Calculated properties

Decohesion at a (0001) layer of germanium atoms substituting for cobalt in Co (cobalt) (P6₃/mmc, hexagonal) (4.78 Ge atoms/nm² (1 per 4 primitive surface cells), charge-neutral supercell, cleaved between atomic layers 1.98 Å apart) was studied in PBEsol, where its largest atomic magnetic moment (at a rigid opening of 0.25 Å) equals 1.71 μB, its largest atomic magnetic moment (at a rigid opening of 0.45 Å) equals 1.74 μB, its largest atomic magnetic moment (at a rigid opening of 0.51 Å) equals 1.74 μB, its largest atomic magnetic moment (at a rigid opening of 0.65 Å) equals 1.75 μB, its largest atomic magnetic moment (at a rigid opening of 0.9 Å) equals 1.76 μB and its largest atomic magnetic moment (at a rigid opening of 1.4 Å) equals 1.77 μB.
Within r2SCAN, a freestanding 0.62-nm-thick (110)-oriented thin film of CoSi (cobalt monosilicide) (P2₁3, cubic) (12-atomic-layer slab, Si-terminated on both sides, each cut 0.58 Å above the next Co/Si layer) (remark: magnetic here, unlike the bulk, perhaps spuriously; functionals differ widely on its moments) is found to have a largest atomic magnetic moment of 1.06 μB, a lowest atomic magnetic moment (negative if opposed to the largest) of -0.02 μB and a net sum of the atomic magnetic moments (per 16-atom cell) of 4.44 μB.